Calculated properties

| crystal | symmetry | system | method | remark | avg. phonon-defect relaxation rate 1/τ_def (f = 4 THz) [ns⁻¹] | avg. phonon-defect relaxation rate 1/τ_def (f = 6 THz) [ns⁻¹] | avg. phonon-defect relaxation rate 1/τ_def (f = 8 THz) [ns⁻¹] | avg. phonon-defect relaxation rate 1/τ_def (f = 12 THz) [ns⁻¹] | avg. phonon-defect relaxation rate 1/τ_def (f = 16 THz) [ns⁻¹] | avg. phonon-defect relaxation rate 1/τ_def (f = 24 THz) [ns⁻¹] |
|---|---|---|---|---|---|---|---|---|---|---|
| cubic carbon | No. 227 | sodium substitutional (Na_C), charge +1, 2 unpaired electrons, no free-carrier scattering, 1e20 defects/cm³ | PBEsol (partly with r2SCAN force constants) + T-matrix and Boltzmann transport | the same calculation in r2SCAN missed its lab check on dopants that give free carriers; leaves out scattering by the defect's spin or reorientation; rough, as its spin state depends on the k-points; sensitive to a small gap between the defect's levels | 6.3 | 540 | 33 | 58 | 150 | 130 |